Simulation summary

Ag2Al (P2/m, #10), Hg substitutional on Ag (Hg_Ag) (next to 10 Ag and 2 Al), 1 out of 16 | r²SCAN+SOC | average DOS within approximately ±0.4 eV of the Fermi level: 0.242 states/eV per atom
Pb4SnTe5 (I4/mmm), (100) surface, 4.5 Å film | r²SCAN | ionization energy: 4.73 eV
Ni3Sn-type Ni3In, Bi substitutional on Ni (Bi_Ni), 1 out of 18 | PBEsol | total spin moment ms of the cell: 0.000 Bohr magnetons | max. atomic spin moment ms: 0.000 Bohr magnetons
Pd8AuIn2 (Immm), (001) surface, 12.0 Å film | HSE06 | electron work function: 4.69 eV
Ga7AlN6P2 (P3m1, #156) | PBEsol | average DOS within approximately ±0.4 eV of the Fermi level: 0.069 states/eV per atom
Ti8AgPdZn2 (I4/mmm, #139) | PBEsol | E_form: -0.22 eV atom⁻¹
NbS2H (R3m, #160), sheet, 1 layer thick | HSE06+D3 | electron affinity (EA): 3.94 eV
(010)-oriented TiNi5 surface (Cmmm, #65), 21.1 Å thick film | EAM (force field) | surface formation energy: 1.84 J/m²